- amorphous SiO2 with 4.1 OH/nm², reaction O-[C3H9Si]* + Al(iBu)3 → O-Al(iBu)2* + [C3H9Si]iBu (Al(iBu)3 = triisobutylaluminium) at a full inhibitor layer of (dimethylamino)trimethylsilane (bound by SiMe3(NMe2) + H* → SiC3H9* + C2H7N; 2.8 per nm²), less one molecule per cell,, slab cell with a surface area of 1.45 nm²: ωB97M-V//r²SCAN+rVV10 (remark: not checked against measurements; includes a rearrangement of the surface; one patch of a glass that a learned potential made; the slab has a lower form) reaction energy (from the separated reactants to the adsorbed products) -1.09 eV, reaction energy (from the separated reactants to the separated products) -1.15 eV
- amorphous HfO2 with 6.7 OH/nm², reaction Hf(NMe2)4 → HfC8H24N4(H)* (in which the surface's O-H bond parts, with what it took from the surface in brackets; Hf(NMe2)4 = tetrakis(dimethylamido)hafnium) at a full inhibitor layer of phenylphosphonic acid (bound by PhPO3H2 + OH* → PC6H5O3* + H* + H2O; 3.3 per nm²), slab cell with a surface area of 1.19 nm²: rev-vdW-DF2//r²SCAN+rVV10 (remark: not checked against measurements; one patch of a glass that a learned potential made) transition-state energy (relative to the separated reactants) 0.49 eV, activation barrier (from the adsorbed state) 1.32 eV, reaction energy (from the separated reactants to the adsorbed products) -0.32 eV
- clean W(110) surface, reaction [C4H9S]* + Hf(OtBu)4 → OtBu* + [C4H9S]Hf(OtBu)3 (Hf(OtBu)4 = tetrakis(tert-butoxo)hafnium) at a full inhibitor layer of butanethiol (bound by BuSH → C4H9S* + ½ H2; 6.1 per nm²), supercell area 1.48 nm², p_gas = 10 Pa: transition-state theory on r²SCAN+rVV10 (remark: not checked against measurements; a surface atom is drawn up, over an unknown barrier; an inhibitor lifts off the surface, over an unknown barrier; from a constrained structure, not a true saddle; the final products' energy is unknown; with estimated vibrations) log10 of the net rate per site in s⁻¹, ignoring competing reactions (150 °C) -105.1, log10 of the net rate per site in s⁻¹, ignoring competing reactions (250 °C) -86.4, log10 of the net rate per site in s⁻¹, ignoring competing reactions (350 °C) -73.7
- clean TiN (100) facet, reaction [I]* + Ru(EtCp)2 → EtCp* + [I]Ru(EtCp) (Ru(EtCp)2 = bis(ethylcyclopentadienyl)ruthenium) at a full inhibitor layer of iodoethane (bound by EtI → C2H5* + I*; 1.7 per nm²), supercell area 1.78 nm², p_gas = 10 Pa: transition-state theory on optB88-vdW//r²SCAN+rVV10 (remark: not checked against measurements; no saddle was found; the products lie above the transition state; with estimated vibrations) log10 of the reaction probability per collision (250 °C) -18.4
- (110) face of silicon in which every outermost atom carries one hydrogen atom, reaction Si-H* + MoOCl4 → Si-(MoOCl4·H)*, supercell area 1.25 nm², p_gas = 10 Pa: transition-state theory on rev-vdW-DF2//r²SCAN+rVV10 (remark: this method missed its lab check on sticking probabilities; an electron probably moves on adsorption; the path was followed in a higher electronic state; the product can fall back, so it assumes a further step that takes 1 s; with estimated vibrations) log10 of the net rate per site in s⁻¹, ignoring competing reactions (150 °C) -8.8, log10 of the net rate per site in s⁻¹, ignoring competing reactions (250 °C) -9.2, log10 of the net rate per site in s⁻¹, ignoring competing reactions (350 °C) -9.5, log10 of the net rate per site in s⁻¹, ignoring competing reactions (450 °C) -9.6
- clean Cu(111) surface, reaction C4H7O2* + H2O → nPrCOOH + OH* at a full inhibitor layer of butanoic acid (bound by nPrCOOH → C4H7O2* + ½ H2; 6.1 per nm²), slab cell with a surface area of 1.48 nm²: r²SCAN+rVV10 Bader charge of the reacting H atom at the transition state 0.64 e
- amorphous Si3N4 with 4.3 NH2 and 4.3 NH per nm², HfCl4 adsorbed on a full inhibitor layer of phenol (bound by phenol → C6H5O* + H*; 1.7 per nm²), 1.16 nm² cell, gas at 10 Pa: transition-state theory on rev-vdW-DF2//r²SCAN+rVV10 (remark: not checked against measurements; one patch of a glass that a learned potential made; the slab has a lower form; with estimated vibrations) log10 of the equilibrium fractional coverage by the intact molecule, ignoring reactions (250 °C) 0.0
- clean Ru(0001) surface, bis(acetylacetonato)dicarbonylruthenium adsorbed on a full inhibitor layer of acetylacetone (enol) (bound by Hacac → C5H7O2* + ½ H2; 2.5 per nm²), less one molecule per cell,, slab cell with a surface area of 1.57 nm²: optB88-vdW//r²SCAN+rVV10 (remark: not checked against measurements) molecular adsorption energy (negative if bound) -1.43 eV